First-principles data

Formula	Space group	Method	Result
Hg2 Rb1	#227	r2SCAN	mean atomic volume 32.6 A^3/atom
SrCl3	R-3m	PBE	maximum magnetic moment on an individual atom 0.33 μ_B; μ0M 0.12 T; modulus of the electron spin polarization P(EF) 99 %; FM stabilisation energy against the most favourable competing order 0.0 meV per magnetic atom
H1 Sb1 Sr1 Zn1	#186	HSE06	formation energy ΔEcp relative to the most competing phases 19 meV atom⁻¹
Fe7O12	Im-3	r2SCAN	mean atomic volume 10.3 A^3/atom
Hg1 K4 P2	#166	HSE06	formation energy -0.42 eV per atom
Cu1 F9 Li7	#42	r2SCAN	maximum magnetic moment on an individual atom 0.74 μ_B; μ0M 0.00 T; FM stabilisation energy against the most favourable competing order -8 meV per magnetic atom
chalcopyrite CdSiAs2	I-42d	PET-MAD scaled to r2SCAN+rVV10, in a cluster expansion on structures that the potential relaxed and DFT didn't	order–disorder transition temperature 3292 K; DFT-scaled temperature for complete loss of chemical long-range order from an MLIP cluster expansion (CE) 3347 K; degree of antisite disorder at T = 1000 K from an ML-potential cluster expansion rescaled to DFT 0.0 %; energy of ordering from an MLFF-trained cluster expansion scaled to density functional theory 129 meV atom⁻¹
O5 Ru1 S1	#15	HSE06	theoretical energy gap 1.99 eV